First-principles data

CaRh2GaGe in I4mm, neutral vacancy on the calcium sublattice (V_Ca), 25-atom simulation cell | r²SCAN | average nearest-neighbor outward relaxation at the defect site -0.001 Å | maximum host-atom displacement 0.054 Å
Mg14InBi in P-6m2, calcium substituting for magnesium (Ca_Mg) (next to 1 Bi, 1 In and 10 Mg), substitution level 1/42 | GAM | substitution energy -0.12 eV